1. 4H-SiC (space group P63mc), Ru on Si's site, 4H polytype, charge +1, spin 1/2, on the hexagonal site of Si, about C1 symmetry, nucleus: Ru with 4 C at 1.95 to 1.97 Å, part of the defect and with the most spin: PBEsol on HSE06 geometries (remark: sensitive to the k-mesh) Voronoi spin population of the atom 0.565 electrons
2. monoclinic hafnium dioxide, aluminum-copper pair (Al$_\text{Hf}$–Cu$_\text{i}$), charge -1, spin 1/2, about C1 symmetry, nucleus: Hf with 7 O at 2.04 to 2.27 Å, 4.53 Å from the atom with the most spin: DD-PBE0 on HSE06 geometries (remark: this charge is never the stable one) Voronoi spin population of the atom 0.015 electrons
3. HfZrO4 (space group Pc), Y on Zr's site, polar orthorhombic phase, Hf and Zr in alternate (001) planes, charge 0, spin 1/2, about C1 symmetry, nucleus: Hf with 7 O at 2.03 to 2.28 Å, 4.53 Å from the atom with the most spin: PBEsol on HSE06 geometries (remark: a lower, rearranged state exists) Voronoi spin population of the atom 0.000 electrons